Calculations on PdKH2 in #123 with DFT (PBEsol) yield an electron-phonon resistivity at 300 K of 5 μΩ cm.
Calculations on RuMgGe in #107 with DFT (PBEsol) yield an electron-phonon resistivity at 300 K of 40 μΩ cm.